r2SCAN gives interstitial Ni in monoclinic HfO2 (P21/c) (net spin 1 μB at charge -1 and 0 μB at charge -2) (remark: one charge is never the lowest (negative U); such energies were too low in their lab check) an E_opt (vertical), electron photoionization to the conduction band from charge -2 of 2.09 eV.

HSE06 predicts that vanadium at the Ga position in beta-Ga2O3 (6-fold O-coordinated Ga site, mean distance 2.00 Å, total magnetic moment 0 μB for q = +2 and 1 μB for q = +1, metastable configuration for q = +2) (remark: the host also self-traps holes; such energies were too low in their lab check) has a Franck-Condon photoionization energy for hole release from charge +2 of 2.27 eV.

HISS predicts that interstitial H next to interstitial H in β-Si3N4 (P63/m) (net spin 1 μB at charge -1 and 0 μB at charge -2, in a metastable form at charge -2) (remark: one charge is never the lowest (negative U); a lower electronic state was found; the pair isn't bound at some charges; such values missed their lab check) has an E_opt (vertical), electron photoionization to the conduction band from charge -2 of 2.70 eV and a vertical emission energy for radiative capture of a hole by the defect in charge state -2 of 3.92 eV.

HSE06 gives P at the N position paired with a vacant N site in Ga1 N1 (M_tot = 0 μ_B at q = +1, M_tot = 1 μ_B at q = 0, metastable state at q = +1) (remark: such energies were too low in their lab check) an E_opt (vertical), electron photoionization to the conduction band from charge 0 of 1.29 eV and a vertical emission energy for radiative capture of a hole by the defect in charge state 0 of 1.92 eV.

DD-r²SCAN predicts that Al at the B position in h-BN (P63/mmc) (total spin moment of 0 μB in the 0 charge state and 1 μB in the -1 charge state) (remark: one charge is never the lowest (negative U); such values missed their lab check) has an E_opt (vertical), electron photoionization to the conduction band from charge -1 of 2.94 eV and a vertical emission energy for radiative capture of a hole by the defect in charge state -1 of 3.80 eV.

r2SCAN predicts that the N interstitial in monoclinic ZrO2 (total spin moment of 1 μB in the +2 charge state and 0 μB in the +1 charge state) (remark: the host also self-traps holes; such energies were too low in their lab check) has a Franck-Condon photoionization energy for hole release from charge +2 of 3.25 eV.

HSE06 gives Sc at the Y position in cubic Y2O3 (6-fold O-coordinated Y site, mean distance 2.28 Å, total magnetic moment 0 μB for q = 0 and 1 μB for q = -1) (remark: such energies were too low in their lab check) an E_opt (vertical), electron photoionization to the conduction band from charge -1 of 1.58 eV.

HSE06 predicts that Ti at the Si position in N2 O1 Si2 (Cmc21) (total spin moment of 1 μB in the -1 charge state and 2 μB in the -2 charge state) (remark: one charge is never the lowest (negative U); such energies were too low in their lab check) has an E_opt (vertical), electron photoionization to the conduction band from charge -2 of 1.01 eV and a vertical emission energy for radiative capture of a hole by the defect in charge state -2 of 5.58 eV.

HISS predicts that Sc at the Hf position in ordered Hf0.5Zr0.5O2 (Pc) (total spin moment of 2 μB in the +1 charge state and 1 μB in the 0 charge state) (remark: the same atoms are lower as another defect; the host also self-traps holes; such values missed their lab check) has a Franck-Condon photoionization energy for hole release from charge +1 of 2.46 eV.

r2SCAN gives Cr on Ti's site in rutile TiO2 (P42/mnm) (net spin 0 μB at charge +2 and 1 μB at charge +1) (remark: a lower electronic state was found; depends on the cell's size; the host also self-traps holes; such energies were too low in their lab check) a Franck-Condon photoionization energy for hole release from charge +2 of 1.23 eV.

DD-r²SCAN gives Ti at the In position paired with a vacant O site in cubic In2O3 (6-fold O-coordinated In site, mean distance 2.19 Å, total magnetic moment 1 μB for q = +2 and 0 μB for q = +1, metastable configuration for q = +1) (remark: a lower state was found; one charge is never the lowest (negative U); the pair isn't bound at some charges; such values missed their lab check) an E_opt (vertical), electron photoionization to the conduction band from charge +1 of 1.14 eV.